DFT results

Tm2In3 (space group P4/m) by r²SCAN, quasi-harmonic to first order -> mean linear thermal expansion at 300 K by r2SCAN 16.7 10⁻⁶/K, mean linear thermal expansion from 300 to 1000 K by r2SCAN 16.9 10⁻⁶/K, mean Grüneisen parameter at 300 K by r2SCAN 1.86, thermal pressure coefficient at 300 K by r2SCAN 3.08 MPa/K